{"compound": "diffusion of the interstitial H along the Σ13 (510)[001] symmetric tilt grain boundary in diamond-cubic Si", "system": "charge -1", "method": "DD-PBE0", "remark": "not checked against measurements; no finite-size charge correction", "Em along [001] [eV]": 0.63, "Em along [1-50] [eV]": 0.63, "minimum migration barrier over directions, relative to the bulk value [eV]": 0.21}
{"compound": "monoclinic zirconium(IV) oxide", "space_group": "P21/c, #14", "system": "migration of the Hf_Zr–V_Zr pair, path: the lowest for long-range travel along one line, charge -4", "method": "HSE06", "remark": "not checked against measurements", "migration barrier [eV]": 2.97}
{"compound": "zinc-blende Si0.5Ge0.5", "space_group": "F-43m, #216", "system": "diffusion of interstitial hydrogen, an ordered alloy, path: the lowest for long-range travel, charge -1", "method": "HSE06", "remark": "not checked against measurements", "migration barrier [eV]": 0.87, "migration volume ΔVm = ∂Em/∂P [Å3]": 0.0, "strain derivative of the migration barrier for biaxial strain in the (001) plane (tensile positive) [meV/%]": 0, "min. dE_m/dε over orientations (uniaxial stress ∥ [110], tensile ε > 0) [meV/%]": -27, "maximum strain derivative of the migration barrier over orientations, uniaxial stress along [110] (tensile strain positive) [meV/%]": 27}
{"compound": "Rh(ads) on the CsCl-type RhAl(100) surface (Al termination)", "system": "bulk-terminated, minimum-surface-energy termination", "method": "RPBE", "remark": "the same calculation in r2SCAN missed its lab check on pure metals' adatoms; uses lower magnetic states in which it wasn't relaxed; this ideal face wouldn't be stable in equilibrium", "migration barrier [eV]": 0.97}
{"compound": "the Ru vacancy on Ru/Si-terminated CsCl-type RuSi(211)", "system": "ideal cut", "method": "RPBE", "remark": "the same calculation in r2SCAN missed its lab check on pure metals' adatoms; this ideal face wouldn't be stable in equilibrium", "migration barrier parallel to [01-1] [eV]": 2.02}
{"compound": "o-hafnium(IV) oxide", "space_group": "Pca21, #29", "system": "migration of the F_O–V_O pair, path: the lowest for long-range travel along one line, charge +3", "method": "HSE06", "remark": "the pair may not be bound; not checked against measurements", "migration barrier [eV]": 0.57}
{"compound": "dinickel silicide (Ni2Si)", "space_group": "Pnma, #62", "system": "Ni on Si's site paired with one Si vacancy", "method": "PBEsol", "remark": "the same calculation in r2SCAN missed its lab check on diffusion in compounds", "Em along b [eV]": 1.09, "activation energy Q for diffusion ∥ b, defect formation energy plus migration barrier, stoichiometric compound at 300 °C [eV]": 3.16, "migration energy along b, referenced to the lowest-energy metastable state on the migration path [eV]": 1.05}
{"compound": "ruthenium monoaluminide (RuAl)", "space_group": "Pm-3m, #221", "system": "vacancy-assisted lithium migration, substitutional on the Al site, paired with V_Al", "method": "PBEsol on r2SCAN geometries", "remark": "not checked against measurements; a structure wasn't relaxed in its final electronic state; an upper bound; activation energies built on it missed their lab check", "barrier to long-range 3D migration [eV]": 3.20, "highest saddle-point energy for solute jumps, relative to the most stable solute–vacancy pair [eV]": 2.85}
{"compound": "surface vacancy V_Al on Al/Cu-terminated CuAl(20-1) (C2/m phase)", "system": "ideal cut, cell with β = 125°", "method": "r2SCAN", "remark": "this method missed its lab check on pure metals' adatoms; a lower form of the defect may exist; another, rearranged cut of this plane is lower; this ideal face wouldn't be stable in equilibrium", "migration barrier parallel to [0-10] [eV]": 0.95, "sum of formation and migration energies for diffusion along [0-10], stoichiometric composition at 300 °C [eV]": 1.96, "migration barrier across [0-10] [eV]": 0.95, "sum of formation and migration energies for diffusion across [0-10], stoichiometric composition at 300 °C [eV]": 1.96}
{"compound": "tungsten silicide (WSi2)", "space_group": "I4/mmm, #139", "system": "vacancy-assisted nickel migration, substitutional on the W site, paired with V_W", "method": "RPBE on r2SCAN geometries", "remark": "not checked against measurements; an upper bound; activation energies built on it missed their lab check", "migration energy in the (001) plane [eV]": 6.32, "upper bound on the 3D migration barrier [eV]": 6.71, "highest saddle-point energy for solute jumps, relative to the most stable solute–vacancy pair [eV]": 2.68}
{"compound": "cobalt disilicide (CoSi2)", "space_group": "Fm-3m, #225", "system": "vacancy-assisted tungsten migration, substitutional on the Co site, paired with V_Co", "method": "optB86b-vdW on r2SCAN geometries", "remark": "not checked against measurements; an upper bound; a lower path may be missing; activation energies built on it missed their lab check", "barrier to long-range 3D migration [eV]": 2.34, "highest saddle-point energy for solute jumps, relative to the most stable solute–vacancy pair [eV]": 1.30}
{"compound": "magnesium monoxide (MgO)", "space_group": "Fm-3m, #225", "system": "migration of the F_O–V_O pair, path: the lowest for long-range travel, charge +1", "method": "HSE06", "remark": "not checked against measurements", "migration barrier [eV]": 4.06}
{"compound": "nickel monoaluminide (NiAl)", "space_group": "Pm-3m, #221", "system": "vacancy-assisted palladium migration, substitutional on the Al site, paired with V_Al", "method": "PBEsol on r2SCAN geometries", "remark": "not checked against measurements; an upper bound; activation energies built on it missed their lab check", "barrier to long-range 3D migration [eV]": 2.30, "highest saddle-point energy for solute jumps, relative to the most stable solute–vacancy pair [eV]": 1.12}
{"compound": "TiAlN2", "space_group": "I41/amd", "system": "Ni migration by the interstitial mechanism, an ordered alloy", "method": "r2SCAN", "remark": "not checked against measurements", "Em along [100] [eV]": 1.26, "barrier to long-range 3D migration [eV]": 1.33, "highest saddle-point energy along the Ni diffusion path relative to bulk Ni [eV]": 7.52}
{"compound": "MoN", "space_group": "Pnma", "system": "Ni migration by the interstitial mechanism, axes b < c < a", "method": "RPBE on r2SCAN geometries", "remark": "not checked against measurements; the perfect host can distort, which makes this less sure", "Em along [010] [eV]": 2.20, "barrier to long-range 3D migration [eV]": 2.54, "highest saddle-point energy along the Ni diffusion path relative to bulk Ni [eV]": 6.67}
{"compound": "CuAu-I ordered In0.5Ga0.5As", "system": "diffusion of interstitial chlorine, an ordered alloy, path: the lowest for long-range travel within one plane, charge +1", "method": "r2SCAN", "remark": "not checked against measurements", "migration barrier [eV]": 1.18}
{"compound": "nickel monosilicide (NiSi)", "space_group": "Pnma, #62", "system": "diffusion of interstitial silver, c > a > b", "method": "optB86b-vdW on r2SCAN geometries", "remark": "not checked against measurements", "Em along [010] [eV]": 2.18, "migration energy in the (100) plane [eV]": 2.34, "barrier to long-range 3D migration [eV]": 2.51, "highest saddle-point energy along the Ag diffusion path relative to bulk Ag [eV]": 4.81}
{"compound": "diamond (carbon)", "system": "migration of the B_C–V_C pair, path: the lowest for long-range travel, charge -1", "method": "HSE06", "migration barrier [eV]": 4.48}
{"compound": "beta-carborundum", "system": "diffusion of interstitial tin, path: the lowest for long-range travel, charge +4", "method": "HSE06", "remark": "not checked against measurements", "migration barrier [eV]": 4.97}
{"compound": "the Hf vacancy on Si-terminated C49 HfSi2(021)", "system": "ideal cut", "method": "RPBE", "remark": "the same calculation in r2SCAN missed its lab check on pure metals' adatoms; its lowest form is Si vacancy plus Hf vacancy plus Si adatom; a lower path may exist; a lower form of the defect may exist; another, rearranged cut of this plane is lower; this ideal face wouldn't be stable in equilibrium", "migration barrier parallel to [100] [eV]": 2.69, "sum of formation and migration energies for diffusion along [100], stoichiometric composition at 300 °C [eV]": 3.65, "energy barrier for migration parallel to [100] from the lowest metastable minimum on the path [eV]": 2.10, "energy of the saddle point for diffusion in the [100] direction with respect to the unreconstructed defect [eV]": 2.45, "migration barrier across [100] [eV]": 3.20, "sum of formation and migration energies for diffusion across [100], stoichiometric composition at 300 °C [eV]": 4.16}
{"compound": "Ti5Si3", "space_group": "P63/mcm", "system": "Si vacancy", "method": "r2SCAN", "remark": "this method missed its lab check on diffusion in compounds; uses lower magnetic states in which it wasn't relaxed", "migration energy along the c axis [eV]": 2.32, "activation energy for diffusion along c (formation + migration), stoichiometric crystal at 300 °C [eV]": 4.46}
{"compound": "Al vacancy on the Al/Zr-terminated (110) surface of L1_2 Zr3Al", "system": "bulk-terminated, minimum-surface-energy termination", "method": "RPBE", "remark": "the same calculation in r2SCAN missed its lab check on pure metals' adatoms; a lower path may exist; this ideal face wouldn't be stable in equilibrium", "migration barrier parallel to [001] [eV]": 1.26}
{"compound": "Al1 N1 Ti2", "space_group": "P63/mmc, #194", "system": "diffusion of interstitial tungsten", "method": "optB86b-vdW on r2SCAN geometries", "remark": "not checked against measurements; a lower, disordered structure isn't counted", "migration energy in the (001) plane [eV]": 0.37, "upper bound on the 3D migration barrier [eV]": 8.50, "highest saddle-point energy along the W diffusion path relative to bulk W [eV]": 4.07}
{"compound": "tantalum(IV) carbide (TaC)", "space_group": "Fm-3m, #225", "system": "vacancy-assisted silicon migration, substitutional on the C site, paired with V_C", "method": "HSE06 on r2SCAN geometries", "remark": "not checked against measurements; a hybrid on so coarse a k-mesh is unreliable in a metal; activation energies built on it missed their lab check", "barrier to long-range 3D migration [eV]": 3.33, "highest saddle-point energy for solute jumps, relative to the most stable solute–vacancy pair [eV]": 3.33}
{"compound": "molybdenum (Mo)", "space_group": "Im-3m, #229", "system": "vacancy-assisted silver migration, substitutional on the Mo site, paired with V_Mo", "method": "RPBE on r2SCAN geometries", "remark": "not checked against measurements", "barrier to long-range 3D migration [eV]": 1.21, "highest saddle-point energy for solute jumps, relative to the most stable solute–vacancy pair [eV]": 0.48, "vacancy–solute binding energy, positive for attraction [eV]": 0.53}
{"compound": "niobium diboride (NbB2)", "space_group": "P6/mmm, #191", "system": "diffusion of interstitial ruthenium", "method": "HSE06 on r2SCAN geometries", "remark": "not checked against measurements; a hybrid on so coarse a k-mesh is unreliable in a metal", "migration energy in the (001) plane [eV]": 3.39}
{"compound": "hafnium(III) nitride (HfN)", "space_group": "Fm-3m, #225", "system": "vacancy-assisted gold migration, substitutional on the Hf site, paired with V_Hf", "method": "RPBE on r2SCAN geometries", "remark": "not checked against measurements; activation energies built on it missed their lab check", "barrier to long-range 3D migration [eV]": 3.92, "highest saddle-point energy for solute jumps, relative to the most stable solute–vacancy pair [eV]": 3.92}
{"compound": "α-aluminum(III) oxide", "space_group": "R-3c, #167", "system": "migration of the F_O–V_O pair, path: the lowest for long-range travel, charge +1", "method": "r2SCAN", "remark": "a doubtful electronic state; not checked against measurements", "migration barrier [eV]": 4.55}
{"compound": "indium gallium zinc oxide (InGaZnO4)", "space_group": "P2/m, #10", "system": "diffusion of interstitial germanium, with its cations ordered, path: the lowest for long-range travel along one line, charge +2", "method": "HSE06", "remark": "not checked against measurements", "migration barrier [eV]": 1.62}
{"compound": "elemental rhodium (Rh)", "space_group": "Fm-3m, #225", "system": "vacancy-assisted ruthenium migration, substitutional on the Rh site, paired with V_Rh", "method": "r2SCAN", "remark": "not checked against measurements", "barrier to long-range 3D migration [eV]": 2.08, "highest saddle-point energy for solute jumps, relative to the most stable solute–vacancy pair [eV]": 2.08, "vacancy–solute binding energy, positive for attraction [eV]": 0.00}
{"compound": "monoclinic gallium sesquioxide", "system": "diffusion of interstitial zinc, path: the lowest for long-range travel along one line, charge +2", "method": "PBEsol", "remark": "an unconfirmed saddle; not checked against measurements", "migration barrier [eV]": 0.55}
{"compound": "molybdenum monocarbide (MoC)", "space_group": "P-6m2, #187", "system": "vacancy-assisted ruthenium migration, substitutional on the Mo site, paired with V_Mo", "method": "optB86b-vdW on r2SCAN geometries", "remark": "not checked against measurements; activation energies built on it missed their lab check", "Em along [001] [eV]": 3.39, "upper bound on the 3D migration barrier [eV]": 3.74, "highest saddle-point energy for solute jumps, relative to the most stable solute–vacancy pair [eV]": 2.16}